Calculated properties

RbCdBe2F8 [C2/m] was studied in r2SCAN, where its energy separation between the spin-up and spin-down valence-band maxima equals 0.01 eV. Within r2SCAN, AgF₈Li₂Zr [I4̄, #82] is found to have an energy separation between the spin-up and spin-down valence-band maxima of 0.30 eV. GdLaO₈P₂ [I4̄m2, #119] was studied in r2SCAN, where its energy separation between the spin-up and spin-down valence-band maxima equals 0.00 eV.